{"formula": "wurtzite Zn0.67Mg0.33O with indium substituted on 4.17% of cation sites and a compensating cation-vacancy concentration of 2.08% of cation sites", "case": "fully relaxed, single Zn29Mg16In2O48 SQS, single domain", "xc": "HSE06", "remark": "not checked against measurements; functionals disagree widely", "e33 [C/m²]": 2.34}